DFT results

Ni3AgSb2Bi (Cm); MACE-MPA-0 (machine-learned potential); B0: 83 GPa
Na2PdCl6 (R-3); PET-MAD-S 1.6+D3(BJ) (machine-learned potential); B0: 20 GPa
La2CrAlO6 (P4/mmm); PBEsol (remark: not the ground state); B0: 207 GPa
Fe5Co4Ni (P4/mmm); EAM (force field); B0: 174 GPa
Ti2CoPtSi2 (R3m), on the lattice of Ti2CoNiSi2; PBEsol; B0: 230 GPa
CuScSe2 (P3m1); r2SCAN; B0: 76 GPa
NbPd7 (Fm-3m), under 3 GPa; GFN1-xTB (tight binding); B0: 156 GPa
BaIrGa2 (Cmmm); SevenNet-0 (machine-learned potential); B0: 56 GPa
ordered Sn0.5Si0.5O2 (F-43m); rigid-ion Morse (force field); B0: 97 GPa
ZrGaAl2 (P4/mmm); PBEsol; B0: 106 GPa
CaInBr3 (R3m), in the unit cell of CaInCl3; PBEsol; B0: 36 GPa
Sr2SeI2 (R-3m); BEEF-vdW; B0: 14 GPa
YNi3B2 (P6/mmm), on the lattice of YRh3B2; PBEsol; B0: 88 GPa
Be2CuScTe4 (I-42m); r2SCAN; B0: 53 GPa
ZrSi2 (P6422), on the lattice of TaSi2; PBEsol; B0: 228 GPa
Au2Cu4Sn3 (C2/m); PET-OMAD-S (machine-learned potential); B0: 93 GPa
RuNi2Ga (P4/mmm); r2SCAN (remark: doubtful); B0: 201 GPa
ZrCo7 (Fm-3m); PBEsol; B0: 198 GPa
WRuNi2Ge2 (P4mm); PET-OMat-S (machine-learned potential); B0: 203 GPa
Co3Ni2 (P-3m1); EAM (force field); B0: 175 GPa
YTaN2O (Pmc21); MACE-MPA-0 (machine-learned potential); B0: 120 GPa
NpGa2 (Fd-3m); PBEsol; B0: 96 GPa
TaTi2O6 (P-31c); MACE-MPA-0 (machine-learned potential); B0: 185 GPa
ordered Hf0.75Ti0.25P (P3m1); PET-OMAD-S (machine-learned potential); B0: 146 GPa
FePtNi4 (C2/m); EAM (force field); B0: 188 GPa
ordered Cs3OCl0.5Br0.5 (Cmmm); r2SCAN; B0: 18 GPa
ordered Hg0.25Cd0.75Se0.25Te0.75 (Cm); PET-OMAD-S+D3(BJ) (machine-learned potential); B0: 47 GPa
Mg2PdH4 (I4/mmm); PBEsol; B0: 79 GPa
ordered InP0.25As0.75 (Amm2); PET-OMAD-S+D3(BJ) (machine-learned potential); B0: 62 GPa
WMoRu2 (P4/mmm); r2SCAN; B0: 312 GPa
W2SSe3 (P3m1); GFN1-xTB (tight binding); B0: 57 GPa
LaRhGa4Si2 (P4/mmm), in the unit cell of LaRhAl4Si2; r2SCAN; B0: 103 GPa